Crystal & Symmetry & Method & Remark & Computed intrusion of empty surface bands into the bulk gap [eV] & Computed intrusion of filled surface bands into the bulk gap [eV] & Computed combined extension of occupied and unoccupied surface states into the gap [eV] \\
\hline
ZnBe$_{3}$Se$_{4}$ & C2, No. 5 & a search for surface states (r2SCAN+rVV10) & may differ on a face or cut of like energy & 0.25 & 0.00 & 0.25 \\
monoclinic Al2GaInTe6 & No. 4 & a search for surface states (r2SCAN) & - & 0.00 & 0.04 & 0.04 \\